Simulation summary

Task: estimate the HSE result for Fe substituting for Mn in Sr2MnS2F2 [P-4m2] (1 in 4) (remark: doubtful).
Answer: calculated widest band gap in the vicinity of the Fermi level 2.855 eV